Compound & Case & Method & Remark & Initial-state Zn 1s binding-energy shift (relative to its element's mean in the defect-free film) [eV] & Initial-state Zn 1s binding-energy shift (relative to the same atom without the defect) [eV] \\
\hline
amorphous mixed oxide of indium, gallium and zinc in the atomic proportions 1:3:6 & Zn atom (bonded to 4 O; 3.79 Å from the defect) at interstitial H (charge -1; as a hydroxyl; nearest metals Zn at 2.6 Å, Zn at 2.7 Å, Zn at 2.9 Å, Ga at 3.0 Å and In at 3.2 Å) & r2SCAN meta-GGA & not checked against measurements; a learned potential made the glass; it may ionize in a larger cell; metals trap two of the electrons, and in HSE06 such forms are almost never as stable as charge +1; without the cell's charged background, about 0.2 eV higher per unit of positive charge; with the core hole its sign may differ & -0.10 & 0.11 \\